1. B2 IrAl in Pm-3m, point defect Au_Al, sublattice concentration 1/16: r2SCAN+D3(BJ)-ATM DOS within ~0.4 eV of EF 0.171 states/eV per atom
2. Hf3STe5 in P3m1, point defect As_Te (site 5 of 5), sublattice concentration 1/20: r2SCAN+D3(BJ) energy of substitution 1.16 eV
3. AlBiS2(11-20) in R-3m, 7.0 Å thin film: mBEEF ionization energy 4.91 eV
4. thortveitite-type Y2Si2O7, point defect Ag_Y, sublattice concentration 1/6: r2SCAN-L net μ_spin per cell 2 Bohr magnetons, max. atomic spin moment ms 0.723 Bohr magnetons
5. YSc2Hf3N6(010) in C2/m, 4.8 Å thin film: PET-MAD-S 1.6 (machine-learned potential) E_surf 3.31 J/m^2
6. In5Ga2PSb6 in Cm: HSE06 theoretical HOMO-LUMO gap 0.103 eV
7. Mg4RhCu(100) in I422, 6.3 Å thin film: WC vacuum work function 2.96 eV
8. ordered CdS0.75Se0.25 in R3m, point defect Zn_Cd (site 1 of 8), sublattice concentration 1/24: LDA (remark: doubtful: it includes the strain energy of another functional's geometry) energy of substitution -0.34 eV
9. KLiCrO4 in I-4: HSE12s theoretical band gap Eg 4.83 eV
10. β-Pt2Si: LDA DOS within ~0.4 eV of EF 0.216 states/eV per atom
11. Nb2WSi2(100) in P4/mbm, 9.8 Å thin film: r2SCAN DOS within ~0.2 eV of EF 0.502 states/eV per atom
12. Sr4AlGaTe8 in Pm: r2SCAN DOS within ~0.4 eV of EF 0.074 states/eV per atom, alloy formation enthalpy from the P21/m parent compounds Sr2GaTe4 and Sr2AlTe4 0.085 meV/atom